First-principles data

- TaHfCN (P1, triclinic), Bi-for-Hf substitution (Bi_Hf) (site 2 of 3), 1 of 6 replaced: PBEsol density of states within about 0.4 eV of the Fermi level 0.286 states/eV per atom
- Al₂Ga₂N₃P (P3m1, trigonal), Se-for-P substitution (Se_P), 1 of 4 replaced: PBEsol density of states within about 0.4 eV of the Fermi level 0.089 states/eV per atom
- AgAl3 (Cmmm): LDA density of states within about 0.4 eV of the Fermi level 0.357 states/eV per atom
- Nb2C (P-3m1), S substituting for C, 11.1% S: PW91 density of states within about 0.4 eV of the Fermi level 0.501 states/eV per atom
- Al₂GaEuAs (P3m1, trigonal), Si-for-Al substitution (Si_Al) (7-fold site), 1 of 12 replaced: PBEsol (remark: doubtful) density of states within about 0.4 eV of the Fermi level 0.790 states/eV per atom, spin polarisation near the Fermi level 64.12 %
- Co₃Fe (P-6m2, hexagonal), Ga-for-Fe substitution (Ga_Fe), 1 of 9 replaced: PBEsol density of states within about 0.4 eV of the Fermi level 1.162 states/eV per atom, spin polarisation near the Fermi level -29.89 %, net spin moment of the cell 58.75 μB, largest spin moment on one atom 2.200 μB
- GaV₆Ge (Pm-3, cubic): PBEsol (remark: doubtful) density of states within about 0.4 eV of the Fermi level 1.312 states/eV per atom, spin polarisation near the Fermi level -7.75 %
- AgCsF₃ (I4/mcm, tetragonal), Ba-for-Cs substitution (Ba_Cs), 1 of 6 replaced: BLYP density of states within about 0.4 eV of the Fermi level 0.291 states/eV per atom
- Au₅Sr (P6/mmm, hexagonal), neutral vacant Au site (Va_Au) (8-fold site), 54 atoms/cell: LDA density of states within about 0.4 eV of the Fermi level 0.331 states/eV per atom
- Al₅Mo (R-3c, rhombohedral), neutral Mo-on-Al antisite (Mo_Al) (next to 10 Al and 2 Mo), 48 atoms/cell: r2SCAN density of states within about 0.4 eV of the Fermi level 0.277 states/eV per atom
- V₃TiO₈ (Cmmm, orthorhombic), Cl-for-O substitution (Cl_O) (site 1 of 3), 1 of 16 replaced: LDA density of states within about 0.4 eV of the Fermi level 0.518 states/eV per atom, spin polarisation near the Fermi level 58.92 %, net spin moment of the cell 6.316 μB, largest spin moment on one atom 0.867 μB
- MoCrCN (P-6m2, hexagonal), neutral vacant Mo site (Va_Mo), 32 atoms/cell: r2SCAN density of states within about 0.4 eV of the Fermi level 0.367 states/eV per atom
- In₃PSb₂ (P3m1, trigonal), Hg-for-In substitution (Hg_In) (next to 4 Sb), 1 of 12 replaced: r2SCAN density of states within about 0.4 eV of the Fermi level 0.135 states/eV per atom
- Zr₂HfCN₂ (P3m1, trigonal), neutral vacant Zr site (Va_Zr) (next to 6 N), 24 atoms/cell: r2SCAN density of states within about 0.4 eV of the Fermi level 0.175 states/eV per atom
- Pd2Pt2SiGe3 (I4mm): PBE density of states within about 0.4 eV of the Fermi level 0.230 states/eV per atom, energy of mixing from Pd4SiGe3 and Pt4SiGe3 in the I4mm structure 3.300 meV/atom
- sudburyite (PdSb), Pt-for-Pd substitution (Pt_Pd), 1 of 16 replaced: PBEsol density of states within about 0.4 eV of the Fermi level 0.470 states/eV per atom
- PdBi₂ (I4/mmm, tetragonal), neutral vacant Bi site (Va_Bi), (001)-oriented, in-plane biaxial strain of -1.2%, supercell size 27 atoms: rev-vdW-DF2 density of states within about 0.4 eV of the Fermi level 0.402 states/eV per atom
- SnGe₃ (P6₃mc, hexagonal), neutral interstitial Sn (Snᵢ), 32 atoms/cell: revPBE density of states within about 0.4 eV of the Fermi level 0.202 states/eV per atom
- FeCoSn2 (P6/mmm): PBE density of states within about 0.4 eV of the Fermi level 0.839 states/eV per atom, spin polarisation near the Fermi level -8.81 %, largest spin moment on one atom 2.103 μB
- (1 0 0)-oriented IrPtSi₂ surface (Pmn2₁, orthorhombic), slab thickness = 3.5 Å: PBEsol density of states within about 0.4 eV of the Fermi level 0.602 states/eV per atom
- Pt₃Sc₂Si₂ (Pbam, orthorhombic), neutral interstitial Si (Siᵢ), 28 atoms/cell: PBE density of states within about 0.4 eV of the Fermi level 0.317 states/eV per atom
- Hf₄CN₂ (I4/mmm, tetragonal), O-for-N substitution (O_N), 1 of 10 replaced: LDA density of states within about 0.4 eV of the Fermi level 0.412 states/eV per atom
- MoNbS₄ (P-6m2, hexagonal), vanadium-for-Nb substitution, 1 of 4 replaced: PW91 (remark: doubtful: the run may have ended in a false, metastable or unconverged electronic or spin state) density of states within about 0.4 eV of the Fermi level 0.373 states/eV per atom, spin polarisation near the Fermi level -1.90 %, net spin moment of the cell 0.364 μB, largest spin moment on one atom 0.159 μB
- GeSi₅C₅Sn (P3m1, trigonal), neutral H interstitial (Hᵢ), 36 atoms/cell: PBEsol (remark: doubtful: the cells may differ in a second way, such as a distortion that only some of them made, so their differences needn't come from the stated change) density of states within about 0.4 eV of the Fermi level 0.078 states/eV per atom